Computed values

| Formula | Symmetry | System | Method | Remark | Result |
|---|---|---|---|---|---|
| gaseous SrS | - | name: strontium monosulfide | PBE0-D3(BJ)//ωB97X-D3(BJ) | not checked against measurements | vertical ionization potential 6.62 eV; AIE 6.41 eV; vertical electron affinity (VEA) 1.11 eV; adiabatic electron affinity (AEA) 1.19 eV; anion vertical electron detachment energy (VEDE) 1.23 eV |
| (100)-cut slab of alpha-PbO₂-type SnO₂ (Pbcn) with 6 cationic layers and vacuum on both sides | - | orientation given for a 4.7 × 5.7 × 5.2 Å bulk cell, each surface carrying 2 adsorbed HF per 30 Å² | PBEsol on r2SCAN+rVV10 geometries | not checked against measurements | surface energy per unit area (mean of both faces, relative to the crystal and free HF at 0 K) -0.60 J/m^2; relative energy (bulk P42/mnm rutile plus free HF at 0 K taken as zero) -144.0 meV per cation; E_rel of the parent bulk (ref. bulk rutile, P42/mnm) 42.4 meV per cation; adsorption energy per HF relative to the bare film (negative if favorable) -2.168 eV |
| aqueous cleavage of the Si-N bond of Si(OPO(OH)2)(OH)2-NHSiH3 (a cluster model of nitride in phosphoric acid) by HF | - | microsolvated by 3 extra waters, 1 mol/L etchant, associative route | LC-ωPBE-D3(BJ)/SMD//B3LYP-D4 | this method missed its lab check | ΔG(separated reactants → reactant complex) at 25 °C -13.8 kJ/mol; Gibbs free energy change at 25 °C from the separated reactants to transition state 1 (Si-F bond-forming step) 14.0 kJ/mol; ΔG(INT) vs. separated reactants (adduct, 25 °C) -38.5 kJ/mol; free energy of the second transition state (Si–N bond breaking) relative to the isolated reactants at 25 °C -19.1 kJ/mol; G(product complex) − G(separated reactants) at 25 °C -71.3 kJ/mol |
| non-crystalline In-Zn oxide of metal composition In:Zn = 1:1 | - | In atom (neighbours O at 2.10, 2.12, 2.13 and 2.14 Å; nearest metal Zn at 3.22 Å; 2.0 Å from the defect) with the most spin in its sphere at an O vacancy (charge +1; the missing O was bonded to 2 In and 2 Zn; nearest metals Zn at 1.9 Å, In at 2.0 Å, In at 2.1 Å, Zn at 2.3 Å and Zn at 3.1 Å) | r²SCAN | a learned potential made the glass; it may ionize in a larger cell; this form is never the stable one in HSE06 | integrated s spin density within the atom's PAW sphere 0.037 electrons; p contribution to the atom's net spin in its projector augmented-wave (PAW) sphere 0.031 electrons; spin-up minus spin-down d occupation in the atom's PAW sphere 0.010 electrons |
| ZrTe₃ (zirconium tritelluride) | P2₁/m, No. 11 | structure optimized with r2SCAN, axes chosen so that c > a > b | HSE06 + Boltzmann transport with a constant relaxation time | the same calculation in r2SCAN missed its lab check on Hall coefficients for a constant mean free path; without dispersion, so weakly bound layers or chains may lie too far apart; a component's sign depends on the scattering that is assumed; so anisotropic that a polycrystal's value can lie far from the mean; numerically unsure, as it hardly conducts in one direction | direction-averaged initial slope dρ_H/dB of the ordinary Hall resistivity at 295 K (negative if electron-like) -16.8 ×10⁻¹⁰ m³/C |
| a-InGaZnO (In:Ga:Zn = 5:1:3) | - | O atom (bonded to 3 In and 1 Zn; 2.64 Å from the defect) (the lower in coupling of 2 such) at an O vacancy holding one H (charge +1; as H on metal; the missing O was bonded to 3 In and 1 Ga; nearest metals Ga at 1.8 Å, In at 2.2 Å, In at 2.3 Å, In at 2.3 Å and In at 3.4 Å) | r²SCAN | such values missed their lab check; a learned potential made the glass | oxygen-17 quadrupolar coupling C_Q -3.00 MHz; ηQ 0.77 |
| the gas-phase dissociative electron attachment e⁻ + c-C4H7F → C4H7 (SMILES [CH]1CCC1) + F⁻ | - | parent molecule: fluorocyclobutane | ωB97M-V//ωB97X-D3(BJ) | not checked against measurements | thermodynamic threshold (T = 0 K) 1.65 eV |
| SrTiO₃ in the perovskite structure with 1 Ta and 1 N substituting for Ti and O, respectively, per 8 f.u. | - | stress-free P1 cell, most stable ordering found, pseudocubic frame with a ≤ b ≤ c | PBEsol on r2SCAN+rVV10 geometries | this method missed its lab check | optical dielectric constant ε_opt (E ∥ a) 6.19; high-frequency dielectric constant along b 6.17; cc component of the high-frequency dielectric tensor ε∞ 6.46 |